Simulation summary

At the revPBE level, rutile MnF2 (P42/mnm) shows a net magnetic moment μ of 0.00 Bohr magnetons per atom. According to r2SCAN meta-GGA, Mn2OSe (R-3m) has a net magnetic moment μ of 2.33 Bohr magnetons per atom. According to PBE+U, Li2MnF6 (Cmmm) has a net magnetic moment μ of 0.33 Bohr magnetons per atom. According to GGA-PBEsol, MnSe (P63/mmc) (ε_biax = +1% in the (10-10) plane) has a net magnetic moment μ of 0.00 Bohr magnetons per atom. According to DFT-LDA, L21 MnCo2Si (in the Co2MnGa lattice) has a net magnetic moment μ of 1.25 Bohr magnetons per atom. In the lab, unstrained MnCo2Si (L2_1 Heusler, Fm-3m) shows a saturation moment per atom of 1.23 μB. According to r2SCAN meta-GGA, NiIr2Fe (P4/mmm) (remark: not the ground state; doubtful) has a net magnetic moment μ of 0.48 Bohr magnetons per atom. According to GGA-PBE, Mn6Ta7C8 (P6/m) has a net magnetic moment μ of 0.28 Bohr magnetons per atom. According to r2SCAN meta-GGA, Cr2FeS4 (Fd-3m) (+2.4% uniaxial deformation along [110]) has a net magnetic moment μ of 0.29 Bohr magnetons per atom. As measured, unstrained Cr2FeS4 (spinel, Fd-3m) has a saturation moment per atom of 0.214 μB.